First-principles data

Compound  Space group  Method  Result
Sr2CaTaO6  C2/m  r2SCAN meta-GGA  nearest neighbours (Ta–O) 1.98 Å; nearest neighbours (Ca–O) 2.28 Å; nearest neighbours (Sr–O) 2.49 Å
rhombohedral Mg₂NF  R-3m, #166  r2SCAN meta-GGA  nearest neighbours (Mg–N) 2.09 Å; nearest neighbours (Mg–F) 2.38 Å
orthorhombic Mg₅NiPt₆  Immm, #71  r2SCAN meta-GGA  nearest neighbours (Mg–Pt) 2.65 Å; nearest neighbours (Ni–Pt) 2.68 Å
monoclinic La₂Cu₂O₅  Cc, #9  r²SCAN+U  nearest neighbours (Cu–O) 1.88 Å; nearest neighbours (La–O) 2.38 Å